Simulation summary

Calculations on C₁₈H₁₂N₄ in P1̄ (+3% biaxial strain in the (001) plane) with rVV10 yield a strain energy of 0.893 meV/atom and a mean in-plane stress σ∥ (positive = tensile) of 0.417 GPa.